compound & case & theory & magnetic moment within the Al's atomic spheres (at 52.48 fs) [μB] & magnetic moment within the Al's atomic spheres (at 64.92 fs) [μB] \\
\hline
bare α-Al2O3(0001) & recoil ejection of Al from the surface, kick 25° from the outward normal at a random open azimuth to the Al atom, which has 3 Al-O bonds to the surface and is outermost, 1.37 nm² cell at 0 K, one trajectory after a recoil of 18.42 eV & r²SCAN molecular dynamics & 0.00 & 0.03 \\